Calculated properties

formula & symmetry & system & method & remark & result \\
\hline
AgSn$_{4}$Se$_{5}$ & I4/m, no. 87 & (100) face, 9.2 Å thick layer & DFT-HSE06 & - & work function 4.7 eV \\
AgSnInSe$_{3}$ & Cmcm, no. 63 & (010) face, 13.4 Å thick layer & DFT-PBEsol & - & electron affinity 4.2 eV \\
ZrSe$_{3}$ & P2$_{1}$/m, no. 11 & substitutional Li impurity at the Se site (site 2 of 3), on 1 of 24 sublattice sites & rVV10 & doubtful & substitutional energy -1.3 eV \\
CrIr$_{2}$ & Cmcm, no. 63 & - & DFT-PBEsol & - & elastic-constant Debye temperature T$_{D}$ 471.9 K \\
SrRuO$_{3}$ & R$\bar{3}$m, no. 166 & - & DFT-r2SCAN & - & formation energy -2.0 eV per atom \\
Cd$_{2}$SiGeP$_{3}$As & P1, no. 1 & - & GLLB-SC & - & hole effective mass (harmonic mean over directions) 0.241 mₑ \\
Ga$_{8}$As$_{7}$Sb & P3m1, no. 156 & - & B3LYP & - & calculated widest gap in the density of states around E$_{F}$ 0.446 eV; calculated ε(lowest unoccupied) − ε(highest occupied) 0.446 eV \\
Ti$_{5}$Co$_{4}$Al & P4/mmm, no. 123 & (110) face, 4.1 Å thick layer & DFT-r2SCAN & doubtful & work function 4.1 eV \\